Simulation summary

r2SCAN meta-GGA predicts that an In atom (with a share of the trapped electrons; neighbours O at 2.09, 2.13 and 2.17 Å; nearest metal Ga at 2.73 Å; 1.41 Å from the defect) at an O vacancy (charge 0; the missing O was bonded to 2 In and 1 Ga; nearest metals In at 1.4 Å, Ga at 1.7 Å, In at 2.2 Å, Ga at 3.7 Å and Ga at 3.7 Å) in amorphous InGaZnO4 (remark: not checked against measurements; a learned potential made the glass; with the core hole its sign may differ) has an initial-state In 1s binding-energy shift (relative to its element's mean in the defect-free film) of 0.24 eV and an initial-state In 1s binding-energy shift (relative to the same atom without the defect) of 0.38 eV.